Computed values

Within rMGGAC, HgMoO4 in P2/c is found to have an electron effective mass m* of 1.02 m0.